Calculated properties

Within PET-OMat-S (machine-learned potential), FeTiAs [P-62m] is found to have a volume of 13.6 A^3/atom.